| Crystal | Space group | System | Method | Remark | Binding energy of the solute–vacancy pair (positive values mean binding) [eV] |
|---|---|---|---|---|---|
| orthorhombic nickel monosilicide (NiSi) | #62 | vacancy-mediated migration of Y, Ni-substitutional, in a pair with V_Ni, axes chosen so that c > a > b | r²SCAN | not checked against measurements; the host rearranges differently round the pair and the lone vacancy | 1.78 |
| cubic scandium trialuminide (Al3Sc) | #221 | vacancy-mediated migration of Ag, replacing aluminum, with an aluminum-site vacancy as its partner | PBEsol on r²SCAN geometries | not checked against measurements | -0.08 |
| cubic titanium(III) nitride (TiN) | #225 | vacancy-mediated migration of Ag, replacing nitrogen, with a nitrogen-site vacancy as its partner | r²SCAN | not checked against measurements | 0.04 |
| hexagonal tantalum disilicide (TaSi2) | #180 | vacancy-mediated migration of W, replacing tantalum, with a tantalum-site vacancy as its partner | PBEsol on r²SCAN geometries | not checked against measurements | 0.20 |
| hexagonal tantalum(III) nitride (TaN) | #187 | vacancy-mediated migration of Ni, replacing tantalum, with a tantalum-site vacancy as its partner | PBEsol on r²SCAN geometries | not checked against measurements | 0.38 |
| tetragonal dititanium nitride (Ti2N) | #136 | vacancy-mediated migration of Ta, replacing titanium, with a titanium-site vacancy as its partner | r²SCAN | not checked against measurements | 0.20 |
| cubic nickel monoaluminide (NiAl) | #221 | vacancy-mediated migration of Ag, replacing aluminum, with an aluminum-site vacancy as its partner | r²SCAN | not checked against measurements | 0.26 |
| TiSi2 | Fddd | Au migration by the vacancy mechanism, on Si's site, paired with a vacancy of Si, axes a < b < c | RPBE on r²SCAN geometries | not checked against measurements | 0.82 |
| Ti5Si3 | P63/mcm | Ta migration by the vacancy mechanism, on Ti's site, paired with a vacancy of Ti | PBEsol on r²SCAN geometries | not checked against measurements | 0.03 |
| TiAl3 | I4/mmm | Li migration by the vacancy mechanism, on Al's site, paired with a vacancy of Al | PBEsol on r²SCAN geometries | not checked against measurements; the host rearranges differently round the pair and the lone vacancy | 0.40 |